Calculations on gaseous HfCl2⁻ (doublet, anion of: hafnium dichloride) with ωB97X-D3(BJ) yield a Hf(center)–Cl(ligand) distance of 2.412 angstrom and a Cl–Hf–Cl valence angle of 180 deg.

With ωB97X-D3(BJ), we obtain for the reactant complex of the gas-phase reaction HfCp2Cl2 + cyclo[OSiH2OSiH2] → Hf(OSiH2OSiH2Cl)Cp2Cl (singlet; second reactant: a molecular model of a siloxane ring of two Si; surface modeled: silica) a Hf-Cl bond length (bond that breaks during the reaction) of 2.60 angstrom, a Hf-Cl Mayer bond order (bond broken by the reaction) of 0.72, a Si-O bond length (bond that breaks during the reaction) of 1.72 angstrom, a Si-O Mayer bond order (bond broken by the reaction) of 0.82, a r_Hf–O (bond formed during the reaction) of 2.18 angstrom and a MBO(Hf–O) for the bond formed during the reaction of 0.39.

With ωB97X-D3(BJ), we obtain for the HfCl₄···Si(OH)(OSiH₃)₃ reactant complex leading to Hf(OSi(OSiH₃)₃)Cl₃ and HCl in the gas phase (singlet; second reactant: a molecular model of a lone silanol; surface modeled: silica) a Hf-Cl bond length (bond that breaks during the reaction) of 2.43 angstrom, a Hf-Cl Mayer bond order (bond broken by the reaction) of 0.94, a H-O bond length (bond that breaks during the reaction) of 0.97 angstrom, a H-O Mayer bond order (bond broken by the reaction) of 0.89, a r_Hf–O (bond formed during the reaction) of 2.35 angstrom and a MBO(Hf–O) for the bond formed during the reaction of 0.33.

With ωB97X-D3(BJ), we obtain for the reactant complex of the gas-phase reaction HfCp2Cl2 + SiH(OSiH3)3 → Hf(Si(OSiH3)3)Cp2Cl + HCl (singlet; second reactant: a molecular model of a hydride; surface modeled: silica) a Hf-Cl bond length (bond that breaks during the reaction) of 2.43 angstrom, a Hf-Cl Mayer bond order (bond broken by the reaction) of 0.92, a H-Si bond length (bond that breaks during the reaction) of 1.47 angstrom, a H-Si Mayer bond order (bond broken by the reaction) of 0.95, a r_Hf–Si (bond formed during the reaction) of 4.72 angstrom and a MBO(Hf–Si) for the bond formed during the reaction of 0.00.

With ωB97X-D3(BJ), we obtain for the gas-phase reaction HfCl4 + cyclo[CH2SiH2CH2SiH2] → Hf(CH2SiH2CH2SiH2Cl)Cl3 (second reactant: a molecular model of a carbosilane ring of two Si; surface modeled: a low-k organosilicate) a r(Hf–Cl) of the reacting bond in the first reactant of 2.31 angstrom, a Mayer bond order (MBO) of the reactive Hf–Cl bond in the first reactant of 1.17, a q_Hirshfeld(Hf) in the first reactant of 0.66 e, a Si–C bond length (reacting bond, second reactant) of 1.89 angstrom, a Mayer bond index for the Si-C bond that reacts in the second reactant of 1.03 and a Hirshfeld charge of the reacting Si atom in the second reactant of 0.34 e.

Calculations on the gas-phase reaction HfCp2Cl2 + HOSiH2OSiH2OH → Hf(OSiH2OSiH2OH)Cp2Cl + HCl (second reactant: a molecular model of a pair of neighbouring silanols; surface modeled: silica) with ωB97X-D3(BJ) yield a r(Hf–Cl) of the reacting bond in the first reactant of 2.41 angstrom, a Mayer bond order (MBO) of the reactive Hf–Cl bond in the first reactant of 1.03, a q_Hirshfeld(Hf) in the first reactant of 0.51 e, a H–O bond length (reacting bond, second reactant) of 0.97 angstrom and a Mayer bond index for the H-O bond that reacts in the second reactant of 0.93.

Calculations on the gas-phase TS connecting the reactants HfCl₄ and Si(NH₂)(OSiH₃)₃ with the products Hf(NH₂)Cl₃ and SiCl(OSiH₃)₃ (singlet path; second reactant: a molecular model of an amino group on oxide; surface modeled: silicon oxynitride) with ωB97X-D3(BJ) (remark: another of the model's groups binds in the highest saddle, which may lie too low) yield a length of the breaking Hf–Cl bond of 2.69 angstrom, a MBO(Hf–Cl) for the breaking bond of 0.45, a length of the breaking Si–N bond of 1.89 angstrom, a MBO(Si–N) for the breaking bond of 0.93, a length of the developing hafnium–nitrogen bond of 2.25 angstrom and a MBO of the forming Hf–N bond of 0.57.

Calculations on gaseous HfCl(NH2)⁺ (doublet, cation of: amidochlorohafnium) with ωB97X-D3(BJ) yield a r(Hf-Cl) of 2.250 angstrom, a r(Hf-N) of 1.942 angstrom and a ∠Cl–Hf–N of 108 deg.

Calculations on the reactant complex of the gas-phase reaction HfCl4 + SiF(OSiH3)3 → HfCl3F + SiCl(OSiH3)3 (singlet; second reactant: a molecular model of a fluoride; surface modeled: silica) with ωB97X-D3(BJ) yield a Hf-Cl bond length (bond that breaks during the reaction) of 2.36 angstrom, a Hf-Cl Mayer bond order (bond broken by the reaction) of 1.01, a Si-F bond length (bond that breaks during the reaction) of 1.65 angstrom, a Si-F Mayer bond order (bond broken by the reaction) of 0.87, a r_Hf–F (bond formed during the reaction) of 2.35 angstrom and a MBO(Hf–F) for the bond formed during the reaction of 0.20.

With ωB97X-D3(BJ), we obtain for the gas-phase reaction HfCpCl3 + Si(OH)2(OSiH3)2 → Hf(OSi(OH)(OSiH3)2)CpCl2 + HCl (second reactant: a molecular model of a geminal silanol; surface modeled: silica) a r(Hf–Cl) of the reacting bond in the first reactant of 2.35 angstrom, a Mayer bond order (MBO) of the reactive Hf–Cl bond in the first reactant of 1.10, a q_Hirshfeld(Hf) in the first reactant of 0.56 e, a H–O bond length (reacting bond, second reactant) of 0.96 angstrom and a Mayer bond index for the H-O bond that reacts in the second reactant of 0.93.

With PBE0-D3(BJ), we obtain for gaseous HfCl3(OMe) a Hf-Cl bond distance, center to ligand of 2.326 angstrom, a Hf-O bond distance, center to ligand of 1.860 angstrom, a partial charge on the central Hf from IAO population analysis of 1.33 e and a Bader partial charge on the Hf centre of 2.50 e.

Calculations on the transition state of the gas-phase reaction HfCl4 + cyclo[NHSiH2NHSiH2] → Hf(cyclo[NSiH2NHSiH2])Cl3 + HCl (singlet path; second reactant: a molecular model of a silazane ring of two Si; surface modeled: silicon nitride) with ωB97X-D3(BJ) yield a length of the breaking Hf–Cl bond of 2.88 angstrom, a MBO(Hf–Cl) for the breaking bond of 0.33, a length of the breaking H–N bond of 1.68 angstrom, a MBO(H–N) for the breaking bond of 0.11, a length of the developing hafnium–nitrogen bond of 2.04 angstrom and a MBO of the forming Hf–N bond of 0.94.

Calculations on the gas-phase reaction HfCp2Cl2 + Si(O)(OSiH3)2 → Hf(OSiCl(OSiH3)2)Cp2Cl (second reactant: a molecular model of a silanone, which is an Si=O; surface modeled: silica) with ωB97X-D3(BJ) yield an interatomic distance of the former Hf–Cl bond in the product of 4.61 angstrom, a Mayer bond order of the broken Hf-Cl bond in the product of 0.00, a product Hf-O bond length (bond formed by the reaction) of 1.99 angstrom, a Mayer bond index for the Hf-O bond formed in the product of 0.86, a product Si-Cl bond length (bond formed by the reaction) of 2.05 angstrom and a Mayer bond index for the Si-Cl bond formed in the product of 1.19.

With ωB97X-D3(BJ), we obtain for gaseous HfCl3(NMe2)⁺ (doublet, cation of: trichloro(dimethylamido)hafnium) a Hf(center)–Cl(ligand) distance of 2.289 angstrom, a r(Hf-N) of 2.199 angstrom, a smallest Cl–Hf–Cl bond angle of 114 deg, a ∠(Cl–Hf–Cl)_max of 115 deg, a Cl-Hf-N bond angle (min.) of 102 deg and a maximum Cl-Hf-N angle of 105 deg.

With ωB97X-D3(BJ), we obtain for the gas-phase reaction Hf(CH₃O)₄ + HCl → Hf(CH₃O)₃Cl + CH₃OH an interatomic distance R(Hf-Cl) of the newly created bond in the first product of 2.38 angstrom, a Mayer bond order of the new Hf-Cl bond in the first product of 0.97, a q_Hf (Hirshfeld, product 1) of 0.82 e, a H-O bond length in the second product (bond formed by the reaction) of 0.96 angstrom and a H-O Mayer BO (bond formed, product 2) of 0.98.

Calculations on gaseous HfClBr2⁻ (singlet, anion of: dibromochlorohafnium) with ωB97X-D3(BJ) yield a r(Hf-Cl) of 2.375 angstrom, a Hf(center)–Br(ligand) distance of 2.530 angstrom, a Br–Hf–Br valence angle of 122 deg and a ∠Br–Hf–Cl of 119 deg.